DFT results

At the r2SCAN level, CoRuCuAl2 (Pmn2_1) (SL with (m, n) = (2, 2)) shows a ΔH_f of -0.4 eV per atom.
At the HSE06 level, MgAuB4 (P6/mmm) (1 + 1 superlattice) (remark: doubtful: it includes the strain energy of another functional's geometry) shows a ΔH_f of 0.3 eV per atom.
At the PBEsol level, Cu2C2N2SeS (P3m1) (SL with (m, n) = (2, 2)) shows a ΔH_f of 0.2 eV per atom.
According to AM05, YTaN2 (P63/mmc) (remark: doubtful: it includes the strain energy of another functional's geometry) has a ΔH_f of -1.7 eV per atom.
At the LDA level, rock-salt silver bromide (Fm-3m) shows a ΔH_f of -0.5 eV per atom. In experiments on AgBr (Fm-3m), the formation enthalpy is -99.5 kJ/mol, or -0.516 eV/atom (cubic, 293 K).
At the r2SCAN level, Ti2FeIr (Fm-3m) (remark: doubtful: it includes the strain energy of another functional's geometry) shows a ΔH_f of -0.6 eV per atom.
According to PBEsol, CuPtCo2O4 (P2/m) (SL with (m, n) = (1, 1)) has a ΔH_f of -0.9 eV per atom.
According to HSE06, BaLaCuS3 (P21/m) has a ΔH_f of -1.9 eV per atom.
At the PBEsol level, Nb2NiPt (P2/m) (SL with (m, n) = (2, 2)) shows a ΔH_f of -0.4 eV per atom.
According to SevenNet-l3i5 (machine-learned potential), Sc4ZrTiO2 (P-6m2) (SL with (m, n) = (1, 1)) (remark: doubtful: it relaxed to a cell whose proportions differ from the given one's by over 8%) has a ΔH_f of -1.3 eV per atom.
According to PBEsol, BeAlGaTe4 (P1) (SL with (m, n) = (2, 2)) has a ΔH_f of -0.3 eV per atom.
According to vdW-DF-cx, VAu2 (Immm) (remark: doubtful: it includes the strain energy of another functional's geometry) has a ΔH_f of 0.0 eV per atom.
According to HSE06, Al2PSb (R-3m) (remark: doubtful: it includes the strain energy of another functional's geometry) has a ΔH_f of -0.2 eV per atom.
According to SevenNet-0 (machine-learned potential), CuInSeS (P-4) (SL with (m, n) = (2, 2)) has a ΔH_f of -0.5 eV per atom.
At the SG4 level, BaSrZn4Bi4 (P4/mmm) (1 + 1 superlattice) (remark: doubtful: it includes the strain energy of another functional's geometry) shows a ΔH_f of -0.3 eV per atom.
According to rev-vdW-DF2, orthorhombic germanium monosulfide has a ΔH_f of -0.4 eV per atom. Experiment gives GeS (Pnma) a formation enthalpy of -69 kJ/mol (orthorhombic).